Computed values

## bare molybdenum(110), reaction MoO2Cl2 → MoO2Cl* + Cl* at a full inhibitor layer of (dimethylamino)trimethylsilane (bound by SiMe3(NMe2) → SiC5H14N* + ½ H2; 2.0 per nm²), 1.54 nm² cell, gas at 10 Pa
transition-state theory on rev-vdW-DF2//r²SCAN+rVV10 results
remark: not checked against measurements; an upper limit; the inhibitors move aside, over an unknown barrier; with estimated vibrations
log10 of the reactive sticking coefficient at 400 °C: 0.0

## gas-phase reaction ZrF4 + N2H4 → Zr(NH2NH)F3 + HF
CCSD(T)//ωB97X-D3(BJ) results
remark: the same calculation in ωB97M-V missed its lab check on transition metals' reaction enthalpies
H(products) − H(reactants) at 298 K: 51.0 kJ/mol

## a-InGaZnO4, In atom (bonded to 5 O; 3.15 Å from the defect) at an O vacancy holding one H (charge +1; as H on metal; the missing O was bonded to 1 In, 1 Ga and 2 Zn; nearest metals Ga at 1.9 Å, Zn at 2.3 Å, Zn at 2.4 Å, In at 2.5 Å and Zn at 3.2 Å)
DFT (r2SCAN) results
remark: such values missed their lab check, which had only other elements; a learned potential made the glass
¹¹⁵In nuclear quadrupole coupling constant (C_Q): 314 MHz
EFG tensor asymmetry: 0.48

## Ti(NMe2)4 adsorbed on 4H-SiC(0001), with one OH on each top Si atom, coverage 1.02 per nm², intact
ωB97M-V//r²SCAN+rVV10 results
remark: not checked against measurements; an idealized termination
binding energy to the surface (negative if bound): -0.82 eV

## self-trapped holes (a peroxide at charge +2) in amorphous In-Ga oxide (In:Ga = 3:1), on atoms within a few Å of an O site at the top of the valence band, originally bonded to Ga at 1.82 Å, In at 2.06 Å, In at 2.10 Å, Fermi level at the conduction band minimum, against the perfect film
HSE06 (relaxed in HSE06) results
remark: a learned potential made the glass; not checked against measurements, and a related check on crystals missed; one site in one model
E^f (q = +2): 2.07 eV

## gas-phase reaction Zr(iBu)Cl3 → ZrCl3 + iBu
CCSD(T)//PBE0-D3(BJ) results
remark: not checked against measurements
bond dissociation enthalpy at 298 K: 286.5 kJ/mol

## alpha-quartz silicon dioxide (P3_221, trigonal), As at the Si position next to an O interstitial (As_{Si}–O_{i}), charge +1, atom: O with 1 O at 1.48 Å and 1 As at 1.73 Å, part of the defect
r²SCAN ΔSCF results
remark: such values missed their lab check; less sure, as charge may have moved towards the hole
O 1s XPS chemical shift relative to the defect-free host: 2.92 eV
final-state term of the O 1s CLS (referenced to the defect-free bulk): -1.15 eV

## amorphous In-Ga oxide (In:Ga = 1:5), O atom (neighbours Ga at 1.84 Å (which has 4 O), Ga at 1.89 Å (4 O), In at 2.20 Å (5 O); 2.44 Å from the defect) at an O vacancy (charge +2; the missing O was bonded to 3 Ga; nearest metals Ga at 2.1 Å, Ga at 2.6 Å, Ga at 2.7 Å, Ga at 3.1 Å and Ga at 3.4 Å)
DFT (r2SCAN) results
remark: such values missed their lab check; a learned potential made the glass; includes a lasting rearrangement of the glass
¹⁷O quadrupolar coupling constant C_Q: 6.20 MHz
EFG tensor asymmetry: 0.49